Simulation summary

rhombohedral LaAlO₃ (R3̄c), O monovacancy paired with Ca incorporated on the La sublattice (V(O)–Ca(La)), ground-state configuration in each charge state by DFT (r2SCAN) (remark: rough, as the host's stress is far from linear; the pair may not be bound; its two charges lie on unlike sites or axes; not checked against measurements) -> rate of change with pressure of E_T − E_V for the (0/-1) level -1 meV/GPa, pressure coefficient of the depth of the (0/-1) charge transition level below the conduction band edge -5 meV/GPa